DFT results

LDA gives orthorhombic InGa$_3$Al$_2$N$_6$ [C222, orthorhombic] ((001) biaxial strain, ε = -3%) a calculated smallest direct gap of 1.956 eV. evGW0@r2SCAN predicts that triclinic C$_6$H$_{14}$N$_4$O$_4$S$_2$ [P$\bar{1}$, triclinic] (pressurized to 2 GPa) has a calculated smallest direct gap of 5.790 eV. HSE06 gives tetragonal Sr$_2$Lu$_2$O$_5$ [P4/mmm, tetragonal] a calculated smallest direct gap of 3.838 eV and a harmonic mean of the directional hole effective masses of 1.308 m0. r2SCAN0 gives Cs4Au2AsSb [Amm2] a calculated smallest direct gap of 2.503 eV. PBEsol gives chalcopyrite AgGaSe$_2$ a calculated smallest direct gap of 0.234 eV. In the lab, it shows a band gap of 1.83 eV (chalcopyrite, 300 K). TPSSh gives monoclinic YAgSe$_2$ [C2/m, monoclinic] ((100) biaxial strain, ε = +1.5%) a calculated smallest direct gap of 2.583 eV. HSE06 predicts that Ca4SbS2Cl [I4/mmm] has a calculated smallest direct gap of 2.061 eV, a Hill shear modulus of 30.48 GPa, a Hill-averaged Young's modulus of 74.68 GPa, a single-crystal elastic constant C11 of 104.8 GPa, a single-crystal elastic constant C12 of 18.82 GPa and a single-crystal elastic constant C13 of 18.68 GPa. HSE06 gives rhombohedral Mg$_2$GaBiO$_6$ [R3, rhombohedral] a calculated smallest direct gap of 2.969 eV and a harmonic mean of the directional hole effective masses of 1.734 m0. revPBE0 gives Cs4Ag2PAs [Amm2] (+0.8% biaxial strain in the (100) plane) a calculated smallest direct gap of 2.404 eV. DD-r2SCANH gives monoclinic SbGaCl$_6$ [C2, monoclinic] a calculated smallest direct gap of 5.107 eV and an optical transition energy (median) of 8.858 eV. M08-SO predicts that Rb2NiBrCl2I [Amm2] (on the lattice of Rb2PdBrCl2I) has a calculated smallest direct gap of 5.635 eV. LDA predicts that monoclinic Ba$_2$Bi$_2$O$_5$ [P2$_1$/c, monoclinic] (under uniaxial strain of +1.5% in the [010] direction, other dimensions fixed) has a calculated smallest direct gap of 1.985 eV. LC-ωPBE gives rhombohedral ordered Ge$_{1.5}$Si$_{1.5}$N$_4$ [R3, rhombohedral] (under uniaxial strain of +3% in the [0001] direction, other dimensions fixed) a calculated smallest direct gap of 10.26 eV. revM06 predicts that monoclinic Ge$_2$H$_6$Zn [P2$_1$/c, monoclinic] has a calculated smallest direct gap of 5.254 eV. r2SCAN+D3(BJ) predicts that monoclinic C$_{10}$H$_{10}$Br$_4$ [P2$_1$/c, monoclinic] (pressurized to 6 GPa) has a calculated smallest direct gap of 2.878 eV. DD-r2SCANH predicts that In2O [Fd-3m] has a calculated smallest direct gap of 2.153 eV. DD-RSH-CAM gives hexagonal SrNiO$_3$ [P6$_3$/mmc, hexagonal] a calculated smallest direct gap of 4.384 eV. RS-DDH predicts that rhombohedral Rb$_2$K$_2$ZnP$_2$ [R$\bar{3}$m, rhombohedral] (+1.2% uniaxial strain parallel to [1$\bar{1}$00]) has a calculated smallest direct gap of 2.052 eV. r2SCAN predicts that MgSe2 [Pnnm] has a calculated smallest direct gap of 1.597 eV. B3PW91 predicts that MgAgAs-type TiPtGe ((110) biaxial strain, ε = +2.4%) has a calculated smallest direct gap of 2.718 eV. r2SCAN+SOC predicts that rocksaline MgWN$_2$ has a calculated smallest direct gap of 1.667 eV. SCAN0 gives AgAu2PSe4 [I-42m] a calculated smallest direct gap of 1.181 eV. HISS+SOC gives triclinic C$_3$Se$_8$ [P$\bar{1}$, triclinic] (pressurized to 1 GPa) a calculated smallest direct gap of 2.362 eV. HSE06 predicts that triclinic InGaB$_2$N$_4$ [P1, triclinic] has a calculated smallest direct gap of 3.182 eV.